Computed values

compound, space group, functional, remark, result, experimental value
α-PbO2-type germania, -, r2SCAN+D3(BJ)-ATM, -, calculated band gap 2.88 eV, "GeO2 (amorphous): optical gap 5.6 eV (absorption edge, fused glass)"
Cd2 Co1 Ni1, #123, LDA, -, calculated band gap 0.00 eV, -
MoRh2Al, I4/mmm, WC, -, density of states within about 0.2 eV of the Fermi level 0.962 states/eV per atom; mean Fermi velocity 2.566 10⁵ m/s; largest spin moment on one atom 0.000 μB, -
AGSe (AgGaSe2), #115, vdW-DF3-opt2, doubtful: it includes the strain energy of another functional's geometry, energy relative to the I-42d structure 32.85 meV/atom, -